Computed values

transition-state theory with Eckart tunneling on ωB97M-V//ωB97X-D3(BJ) run on insertion reaction SiCl(CH3)3 + SiHCl → CH3Si(CH3)2SiHCl2 in the gas phase (remark: this method missed its lab check on rates; may be far slower at low pressure) finished: log₁₀ reaction probability per collision (100 °C, high-pressure limit) = -8.4, log₁₀ reaction probability per collision (200 °C, high-pressure limit) = -7.8, log₁₀ reaction probability per collision (300 °C, high-pressure limit) = -7.4, log₁₀ reaction probability per collision (400 °C, high-pressure limit) = -7.1
RPBE-D3//r2SCAN+rVV10 run on GaEt3 adsorbed on bare Cu2O(111), coverage 0.81 × 10¹⁴ cm⁻², molecular state (remark: not checked against measurements; partly dissociated, with a bond stretched by over 18%; at best metastable, as a reacted form is lower in r2SCAN+rVV10) finished: adsorption energy, negative when adsorption is favourable = -2.14 eV
HSE06 on r2SCAN geometries run on amorphous InGaZnO4 (cooled at 3 K/ps), O atom (bonded to 1 In, 2 Ga and 1 Zn; 2.96 Å from the defect) at interstitial H (charge +1; as a hydroxyl; nearest metals In at 2.6 Å, In at 2.6 Å, In at 2.6 Å, Zn at 2.7 Å and Zn at 3.0 Å) (remark: such values missed their lab check; a learned potential made the glass) finished: ¹⁷O quadrupolar coupling constant C_Q = 2.88 MHz
B3LYP-D4/C-PCM run on third intermediate in the aqueous cleavage of the Si-N bond of Si(NH2)2-NH in the ring Si(NH2)2NH(SiH2NH)3 (a cluster model of silicon nitride) by F⁻, 3 further explicit waters, etchant at 1 mol/L, associative path; at this point: adduct finished: Si-N bond distance (bond to the leaving group) = 2.064 Å, internuclear separation R(Si–F) of the new bond = 1.726 Å, angle subtended at the central atom by the added group and the leaving group = 179 deg
r2SCAN+rVV10//rev-vdW-DF2 run on elementary step CH3CH2I* → CH3CHI* + H* on EtCp-covered Mo(110) (2.3 EtCp nm⁻²), surface cell area 1.75 nm² (remark: the same calculation in rev-vdW-DF2 missed its lab check on clean surfaces' barriers; any barrier to entering the layer is left out; a reactant or product has no intact minimum; further bonds break past the saddle) finished: apparent activation barrier, referenced to the gas-phase reactant = 0.13 eV
ωB97X-V run on pre-reaction complex of the gas-phase protolysis RuOF4 + H2O2 → RuO(OOH)F3 + HF, singlet state finished: r(H–F) for the bond made in the reaction = 1.91 Å, H-F Mayer bond order (bond formed by the reaction) = 0.04
HSE run on cubic boron nitride [F-43m], nearest-neighbor Mg_B–V_N pair, q = -1, S = 1/2, approximate Cs symmetry finished: total spin population on the B atoms = 0.78 electrons, total spin population on the Mg atoms = 0.08 electrons, total spin population on the N atoms = 0.14 electrons
rev-vdW-DF2 run on bare Ir(111) substrate, ordered monolayer of the carboxylic acid C12H24O2 (R-COOH → RCOO* + ½ H2, R = undecyl), grafting density 5.24 molecules/nm², 1 per simulation cell (remark: this kind of calculation missed its lab check; such changes were mostly too negative) finished: change in work function after coating (Δφ) = -2.31 eV
HSE run on interstitial F in a stack of monoclinic ZrO2(010) between TiN(001) electrodes with 5.5 more O per nm², 2.4 Å inside the electrode from interface 1, 9.2×10¹³ per cm² (remark: one site in one model; the defect moves or rebonds away from this site; not checked against measurements) finished: E_f at the electrode's EF (F2 molecule reference) = -0.47 eV
transition-state theory on HSE06-D3(BJ)//r2SCAN+rVV10 run on otherwise H-covered Ge(110), reaction GeH3SiH3(g) → GeH3* + SiH3* (dissociative adsorption) at two bonded surface atoms (bare Ge and bare Ge), 1.36 nm² cell (remark: r2SCAN+rVV10 missed its lab check on barriers; a lower path may exist) finished: decadic logarithm of the rate per available site in 1/s, from the gas phase over the barrier, at 1 Torr and 300 °C = 1.3, decadic logarithm of the rate per available site in 1/s, from the gas phase over the barrier, at 1 Torr and 400 °C = 1.3, decadic logarithm of the rate per available site in 1/s, from the gas phase over the barrier, at 1 Torr and 500 °C = 1.3, common logarithm of the rate constant in s⁻¹ for the adsorbed reactant to cross the barrier at 300 °C = 7.2, common logarithm of the rate constant in s⁻¹ for the adsorbed reactant to cross the barrier at 400 °C = 7.9, common logarithm of the rate constant in s⁻¹ for the adsorbed reactant to cross the barrier at 500 °C = 8.4
r²SCAN run on amorphous In-Zn mixed oxide with a molar In-to-Zn ratio of 1:2, O atom (bonded to 4 Zn; 3.94 Å from the defect) at interstitial H (charge +1; as a hydroxyl; nearest metals Zn at 2.4 Å, Zn at 2.4 Å, Zn at 2.5 Å, Zn at 2.6 Å and In at 2.8 Å) (remark: not checked against measurements; a learned potential made the glass; without the cell's charged background, about 0.2 eV higher per unit of positive charge; with the core hole its sign may differ) finished: initial-state O 1s core-level binding energy shift relative to the O average in the defect-free film = -0.13 eV, initial-state O 1s core-level binding energy shift relative to the same atom in the defect-free structure = 0.12 eV
GGA-PBEsol run on rutile TiO2 with 1 Al for Ti and 1 interstitial H in 8 formula units, lowest arrangement found, (101) film clamped to the lattice of SnO2, space group P1 (remark: not checked against measurements; for one orientation of the dopants; the film keeps a shear from its dopants' order) finished: imposed in-plane lattice strain via the basal cell edge (+ = tensile) = 3.97 %, in-plane lattice-mismatch strain via c (negative if compressive) = 9.43 %